Ti4W2Si3C3 in C2/c was studied in DFT-r2SCAN, where its E_form equals -0.63 eV atom⁻¹.
Ca2Ni3CuP4 in P-4m2 was studied in DFT-r2SCAN, where its E_form equals -0.83 eV atom⁻¹.
ZrTe2I2 in C2/m was studied in r2SCAN+rVV10, where its E_form equals -0.85 eV atom⁻¹.
Within DFT-r2SCAN, Hf3TiN in Pm-3m is found to have an E_form of -0.77 eV atom⁻¹.
Within DFT-r2SCAN, VIr3Ga2 in P4/mmm is found to have an E_form of -0.50 eV atom⁻¹.
Within DFT-r2SCAN, Zr4Mo2C3P3 in C2/c is found to have an E_form of -0.95 eV atom⁻¹.
K3SbBr2F6 in C2/m was studied in DFT-r2SCAN, where its E_form equals -2.45 eV atom⁻¹.
Within DFT-r2SCAN, KNb5O13 in Pbcm is found to have an E_form of -2.88 eV atom⁻¹.
Pt2Cu5Zn in Pbam was studied in DFT-r2SCAN, where its E_form equals -0.26 eV atom⁻¹.
Zr4NiZn in I422 was studied in DFT-r2SCAN, where its E_form equals -0.22 eV atom⁻¹.
Na2NiH6 in Fm-3m was studied in DFT-r2SCAN, where its E_form equals -0.25 eV atom⁻¹.
Within r2SCAN+rVV10, Sr4SeS3 in Pm-3m is found to have an E_form of -2.45 eV atom⁻¹.
LiCrV2O7 in C2 was studied in r2SCAN+U, where its E_form equals -2.40 eV atom⁻¹.
Within r2SCAN+rVV10, FrRbSe2 in P-62m is found to have an E_form of -1.08 eV atom⁻¹.
Within r2SCAN+rVV10, RbYCl4 in C2/c is found to have an E_form of -2.58 eV atom⁻¹.
BaPdGe2 in Cmcm was studied in DFT-r2SCAN, where its E_form equals -0.65 eV atom⁻¹.
Rb3OsH7 in Fmm2 was studied in DFT-r2SCAN, where its E_form equals -0.33 eV atom⁻¹.
Ba3ZnTiWO9 in P63mc was studied in DFT-r2SCAN, where its E_form equals -2.93 eV atom⁻¹.
Within DFT-r2SCAN, Tm5In3 in P63/mcm is found to have an E_form of -0.50 eV atom⁻¹.
Within DFT-r2SCAN, Y2Ag2Ga3 in Cmcm is found to have an E_form of -0.53 eV atom⁻¹.
Eu2CuS3 in Pnma was studied in DFT-r2SCAN, where its E_form equals -1.83 eV atom⁻¹.
Ca3Ag2AuIn3 in P-62m was studied in DFT-r2SCAN, where its E_form equals -0.53 eV atom⁻¹.
LaMn2SiC in Cmcm was studied in DFT-r2SCAN, where its E_form equals -0.40 eV atom⁻¹.
Within DFT-r2SCAN, Al2MoO4(TeO3)2 in Pnma is found to have an E_form of -2.10 eV atom⁻¹.